Computed values

1. Nb6FeSn2 in P31m: SOGGA density of states within about 0.4 eV of the Fermi energy 0.797 states/eV per atom